{"compound": "anti-K2NiF4-type Ba4Sb2O", "system": "O vacancy", "method": "r2SCAN+rVV10 with HSE06 band edges", "remark": "further charges may be stable; The perfect crystal gains by a distortion that a defect or a carrier set off in another calculation, so it is probably unstable at 0 K, and these numbers are for the undistorted form", "transition level above valence band (+2/+1) [eV]": 0.20, "transition level below conduction band (+2/+1) [eV]": 0.96}